Calculated properties

Within r2SCAN+U shifted to the HSE06 gap, monoclinic WDyBa₂O₆ in No. 12 is found to have a refractive index extrapolated to infinite wavelength of 2.18, an electronic part of the relative permittivity (εel) of 4.77, a n(589 nm) of 2.29, a birefringence Δn at long wavelengths of 0.012, a Δn at 589 nm of 0.081 and a direct absorption onset at α = 1 μm⁻¹ of 2.60 eV.